crystal  space group  theory  remark  result
Th3P2N2  R-3m  r2SCAN shifted to the HSE06 gap  -  ordinary refractive index at 589 nm 3.81; n$_{c}$(589 nm) 3.88
N$_{2}$H$_{8}$S$_{2}$O$_{5}$  Pnma, No. 62  r2SCAN+rVV10 shifted to the HSE06 gap  -  lowest photon energy with direct absorption coefficient α$_{dir}$ ≥ 1 μm⁻¹ 5.00 eV; computed absorption onset energy minus bandgap 0.01 eV; lowest photon energy with direct absorption coefficient α$_{dir}$ ≥ 10 μm⁻¹ 5.11 eV; α at 589 nm (direct transitions only) 0.00 per μm; theoretical maximum power conversion efficiency of a 0.5 μm thick solar cell from direct absorption 0.0 %
RuWV$_{2}$  P4/mmm, No. 123  r2SCAN  metallic, and in good metals electrons carry most of the heat  Pugh's ductility index (B/G) 2.34; longitudinal sound velocity 6.03 km/s; S-wave velocity V$_{S}$ 3.15 km/s; average speed of sound 3.52 km/s; T$_{Debye}$ 436 K; glass limit of κ$_{lat}$ 1.2 W/mK
Ba2CuO2F  R-3m  r2SCAN  -  formation energy per atom -2.58 eV atom⁻¹